Calculated properties

Compound & Symmetry & Case & Theory & Computed Eg^dir [eV] \\
\hline
orthorhombic Zr3HfO8 & Cmmm & under an applied pressure of 4 GPa & HSE06@PBE & 5.490 \\